Formula & System & Functional & Remark & Initial-state contribution to the O 1s binding energy shift from the average over O atoms in the defect-free film [eV] & Initial-state O 1s core-level shift (CLS) from the same atom's binding energy in the pristine structure [eV] \\
\hline
InGaZnO4 with an amorphous structure & O atom (bonded to 2 In, 1 Ga and 1 Zn; 3.17 Å from the defect) at an O vacancy holding one H (charge -1; as H on metal; the missing O was bonded to 2 In and 1 Zn; nearest metals In at 2.0 Å, In at 2.1 Å, Zn at 2.4 Å, Ga at 2.8 Å and Ga at 2.9 Å) & r2SCAN & not checked against measurements; a learned potential made the glass; metals trap two of the electrons, and in HSE06 such forms are almost never as stable as charge +1; without the cell's charged background, about 0.2 eV higher per unit of positive charge; with the core hole its sign may differ & -0.41 & -0.12 \\